Compound  Space group  System  experiment  Theory  Remark  Result
HgCdAsI  Pna2₁, No. 33  -  -  r2SCAN+rVV10  -  ρ 6.34 g cm⁻³; energy relative to competing phases 18 meV/atom; cohesive energy of the solid 1.95 eV atom⁻¹
CuPdO₂  P4₂/mmc, No. 131  temperature: 300  -  Boltzmann equation in PET-MAD, on a structure that the potential relaxed and DFT didn't  -  off-diagonal share of the lattice thermal conductivity at 300 K in an MLIP-based BTE calculation 1.36 %; proportion of heat-carrying phonon scattering due to 4-phonon interactions at 300 K (Peierls-Boltzmann equation, machine-learning force field) 9.0 %; MFP below which phonons contribute 50% of κ_lat at 300 K (ML potential, BTE) 102.8 nm; lattice thermal conductivity along the a axis at 300 K from the Boltzmann transport equation with a machine learning interatomic potential 29.71 W/(m·K); κ_lat along the b axis at 300 K from the phonon Boltzmann equation with a machine-learned potential 29.71 W/(m·K); c-axis κ_lat at 300 K from Boltzmann transport with a machine-learned force field 33.86 W/(m·K)
GeCl₃  R3̄c, No. 167  -  -  DFT-r2SCAN  -  net spin moment 0.00 μB/atom
AgScSe₂  P3m1, No. 156  -  AgScSe2 (orthorhombic, AgErSe2 type, P212121): density = 5.33 g/cm³ (X-ray density)  DFT-r2SCAN  -  ρ 5.41 g cm⁻³; energy relative to competing phases 21 meV/atom; cohesive energy of the solid 4.25 eV atom⁻¹
zinc-blende BeTe  -  carriers: both  -  a model fitted to full electron-phonon transport (PBEsol, on bands fitted to HSE06's)  -  optimized power factor S²σ for electron doping (directional mean, model calibrated on full matrix elements) 40 μW/(cm K²)
CaDy₃CrMn₃B₁₆  Pm, No. 6  -  -  DFT-r2SCAN  -  formation energy from the elements -0.62 eV atom⁻¹
LiCaBr₅  Pnma, No. 62  -  -  DFT-r2SCAN  -  ρ 3.43 g cm⁻³; energy relative to competing phases 39 meV/atom; cohesive energy of the solid 2.92 eV atom⁻¹
(111)-oriented TaCu₃Po₄ surface  P4̄3m, No. 215  -  -  DFT-r2SCAN  -  γ_surf 0.41 J/m^2
LaNbO₄  Cmc2₁, No. 36  -  LaNbO4 (monoclinic, C2/c): density = 5.906 g/cm³ (powder, X-ray density, XRD unit cell)  DFT-r2SCAN  -  ρ 5.98 g cm⁻³; energy relative to competing phases 33 meV/atom; cohesive energy of the solid 7.01 eV atom⁻¹
RhBO₃  R3̄c, No. 167  -  -  DD-RSH-CAM with spin-orbit coupling  -  theoretical E_g^dir − E_g (DD-RSH-CAM) 0.04 eV
K₂Pt₂Ge  Immm, No. 71  -  -  DFT-PBEsol  -  phonon-limited electrical resistivity at 300 K in the lowest-resistivity direction 13.27 μΩ·cm; ratio of the resistivity along the least conductive direction to that along the most conductive 26.10; resistivity due to phonon scattering at 77 K, calculated with Ziman's formula 5.46 μΩ·cm; temperature coefficient of the phonon-limited resistivity at 300 K 0.343 % per K; Drude transport lifetime τ_tr at T = 300 K 7.7 fs; PBEsol plasma energy 5.02 eV
(311)-oriented normal spinel MgAl₂O₄ surface  -  -  MgAl2O4 (spinel, Fd-3m): mean surface energy = 1.8 J/m² (surface enthalpy, average over faces, derived indirectly, oxide melt solution calorimetry)  DFT-r2SCAN  may be polar  γ_surf 2.04 J/m^2
Co2Ni  Cmcm  -  -  phonons alone in PBEsol, with the spins held in order, at 300 K  -  intrinsic (phonon-limited) resistivity ρ at 300 K 2.45 μΩ·cm; phonon-limited electron mean free path at 300 K 64.3 nm
Ba₂LaAs₂Cl  P3̄m1, No. 164  -  -  DFT-PBEsol  -  B_0 39 GPa
V2WO6  P42/mnm  -  -  r2SCAN+U+rVV10  -  formation energy from the elements -2.43 eV atom⁻¹
Tb2Hf2O7  Fd-3m  temperature: 300  -  Boltzmann equation in PET-OMat, on a structure that the potential relaxed and DFT didn't  -  average phonon linewidth-to-frequency ratio at 300 K from the Boltzmann transport equation with a machine-learned interatomic potential 26.00 %
SrCa₂Hf₂O₇  Cmc2₁, No. 36  -  -  DFT-HSE06  -  theoretical E_g 6.01 eV
(130)-oriented ordered NaIn₀.₅Al₀.₅Sn₂ surface  C2, No. 5  -  -  DFT-r2SCAN  may be polar  γ_surf 0.55 J/m^2
CuPt2O3  Cccm  -  -  DFT-HSE06  -  theoretical lowest direct bandgap 2.40 eV; theoretical band gap with SOC 2.00 eV
ZnPtO₃  R3̄, No. 148  temperature: 300  -  Boltzmann equation in PET-MAD, on a structure that the potential relaxed and DFT didn't  -  mean lattice thermal conductivity κ_L at 300 K (BTE, machine learning potential) 10.17 W/(m·K); lattice thermal conductivity along the most conductive direction at 300 K from the Boltzmann transport equation with a machine-learned potential 12.15 W/(m·K); smallest principal value of the MLIP-based BTE lattice thermal conductivity tensor at 300 K 6.23 W/(m·K); max-to-min anisotropy ratio of the phonon thermal conductivity at 300 K from BTE calculations with a machine-learned force field 1.95; directionally averaged lattice thermal conductivity κ_L of the isotopically pure crystal at 300 K from the phonon BTE with an ML potential 10.30 W/(m·K); average phonon linewidth-to-frequency ratio at 300 K from the Boltzmann transport equation with a machine-learned interatomic potential 1.15 %
SnS  P4₁2₁2, No. 92  -  SnS (orthorhombic, Pnma): smallest direct gap = 1.3 eV (approximate)  DFT-HSE06  -  theoretical lowest direct bandgap 1.48 eV
Zr2SiS2  P4/nmm  spin-orbit: if heavy  -  phonons alone in r2SCAN, at 300 K  -  intrinsic (phonon-limited) resistivity ρ_e-ph at T = 300 K (r²SCAN plus SOC correction, if any) 37.47 μΩ·cm; r2SCAN electron mean free path at 300 K, including any spin-orbit correction 6.3 nm
LiGa₆Si  Imm2, No. 44  -  -  r2SCAN+rVV10  -  ρ 4.50 g cm⁻³; energy relative to competing phases 39 meV/atom; cohesive energy of the solid 3.16 eV atom⁻¹
Mg₃InN  Pm3̄m, No. 221  -  -  DFT-r2SCAN  -  theoretical E_g 0.00 eV